Calculated properties

HfO₂ (Pca2₁), La-for-Hf substitution, charge +2, spin 3/2, about C1 symmetry, nucleus: O with 1 O at 2.08 Å and 4 Hf at 2.20 to 2.32 Å, 6.33 Å from the atom with the most spin by r2SCAN on HSE06 geometries (remark: a lower, rearranged state exists; the ground state is unsure; the defect's images may have set the spin's place; the electron may be partly the host's own) => ¹⁷O C_Q -5.83 MHz, spin-up minus spin-down electron count in the atom's Voronoi cell 0.375 electrons